We ran DFT-LDA on Al5In3Sb4As4 (space group Cm, #8) (remark: doubtful: it includes the strain energy of another functional's geometry) and found that its formation energy is -0.05 eV atom⁻¹.